First-principles data

Within RPBE//r²SCAN+rVV10, the reaction CH3* + H* → CH4(g) (recombinative desorption) at an adatom and the nearest rest atom (Si-CH3 and Ge-H) on otherwise bare Si(111) (2×2) adatom surface (1.54 nm² cell) (remark: not checked against measurements) is found to have a reaction energy (to the separated products) of 0.59 eV, a reaction energy (to the adsorbed products, before desorption) of 0.63 eV and a desorption energy of the gaseous product of -0.04 eV.
the bond scission of adsorbed CH3CHCHC that gives CH2CHCHC* and H* on molybdenum (110) was studied in r²SCAN+rVV10//rev-vdW-DF2 (remark: not checked against measurements), where its reaction energy (each species adsorbed separately) equals -0.71 eV.
the reaction Hf(N(CH3)2)N* → HfN* + N(CH3)2* on Hf/N-terminated HfN(100) was studied in RPBE//rev-vdW-DF2 (remark: this method puts whole depositions too far uphill; the program warned about an electronic state), where its reaction energy (each species adsorbed separately) equals 0.31 eV.
The reaction Ru(PhEt)(Et-chd) → Ru(PhEt)* + Et-chd (Ru(PhEt)(Et-chd) = (1-ethyl-1,4-cyclohexadiene)(ethylbenzene)ruthenium) on amorphous TiO2 with 4.1 OH per nm² (1.46 nm² cell) was studied in r²SCAN+rVV10 (remark: not checked against measurements; its electronic state is in doubt; may be too low, as electrons probably enter the slab's coarsely sampled conduction band; one patch of a glass that a learned potential made), where its reaction energy (from the separated reactants to the separated products) equals 0.55 eV.
Within rev-vdW-DF2//r²SCAN+rVV10, the etch step (*Si)SnF3 + HF(g) → *SiH + SnF4(g) (HF breaking the last Sn-Si back bond; once the site has reacted with 2 F2; Sn in place of the reacting Si atom) on (2×1)-reconstructed Si(100) surface with each dimer atom capped by a single F (1.18 nm² cell) (remark: not checked against measurements; may include the relief of strain in an etched pit) is found to have a reaction energy (from the separated reactants to the separated products) of 0.71 eV, a reaction energy (from the separated reactants to the adsorbed products, before desorption) of 0.41 eV and a desorption energy of the gaseous product of 0.30 eV.
The etch step *WF3 + *F → WF4(g) (the W is an adatom, and takes F from the terrace) on W(110) with 3.5 F per nm² on its terrace (1.13 nm² cell) was studied in RPBE//r²SCAN+rVV10 (remark: not checked against measurements), where its reaction energy (to the adsorbed products, before desorption) equals 0.19 eV.
Within r²SCAN+rVV10//rev-vdW-DF2, the bond scission of adsorbed CH2C(CH2)O that gives CH2C(CH)O* and H* on iridium (111) (remark: not checked against measurements) is found to have a reaction energy (each species adsorbed separately) of 0.67 eV.
Within rev-vdW-DF2, the bond scission of adsorbed N(CH3)2 that gives CH3NCH2* and H* on copper (111) (remark: not checked against measurements) is found to have a reaction energy (each species adsorbed separately) of 0.18 eV.
Within r²SCAN on r²SCAN+rVV10 geometries, the reaction Hf-O + HF → Hf-F + H-O of one molecule with one Hf-O bond in amorphous-phase HfAl2O5 (mean over 3 typical bonds) (remark: the same calculation in r2SCAN+rVV10 missed its lab check on reaction energies; a learned potential made the glass; the search is unsure in glasses with a metal; many such bonds gave no path) is found to have a reaction energy (from the free gas and the empty glass, negative if favourable) of -0.17 eV.
the reaction CCHCHC(C)CCHO* → CCHCHC(C)C* + HCO* on Ru(0001) was studied in rev-vdW-DF2 (remark: not checked against measurements), where its reaction energy (each species adsorbed separately) equals 0.17 eV.
Within RPBE//rev-vdW-DF2, the reaction RhCl(PF3)2* + Al(CH3)2* → Al(CH3)2Cl* + Rh(PF3)2* on Rh(211) (remark: this method puts whole depositions too far uphill; a bond is so stretched that an adsorbate may be little more than its pieces) is found to have a reaction energy (each species adsorbed separately) of -0.58 eV.
Within optB88-vdW//rev-vdW-DF2, SiHF* dissociation into SiF* and H* on the Si-terminated C49-TiSi2(021) surface (a < c < b) (remark: not checked against measurements) is found to have a reaction energy (each species adsorbed separately) of -0.37 eV.
the reaction SiICH2CHCH2* → CH2CHCH2* + SiI* on Ni/Si-terminated NiSi(111) was studied in RPBE//rev-vdW-DF2 (remark: not checked against measurements; the surface itself rearranges), where its reaction energy (each species adsorbed separately) equals -0.76 eV.
Within rev-vdW-DF2, O atom transfer from adsorbed HCO to the Si-terminated (112) surface of tetragonal WSi2, leaving CH* (remark: not checked against measurements; the surface itself rearranges) is found to have a reaction energy (each species adsorbed separately) of -1.40 eV.
the reaction Pt(CH3)2* → Pt(CH3)* + CH3* on Si-terminated PtSi(011) (axes b < a < c) was studied in rev-vdW-DF2 (remark: this method puts whole depositions too far uphill; a pose with a barely broken bond is lower), where its reaction energy (each species adsorbed separately) equals -0.85 eV.
Within rev-vdW-DF2, H loss from SiHBr3* to give SiBr3* and H* on the Si-terminated (10-11) facet of hexagonal-phase MoSi2 (remark: not checked against measurements; the surface itself rearranges) is found to have a reaction energy (each species adsorbed separately) of -0.82 eV.